First-principles data

HfWS2Se2 in C2/m, on the lattice of HfTiS2Se2 by rVV10 => DOS within ~0.2 eV of E_F 0.688 states/eV per atom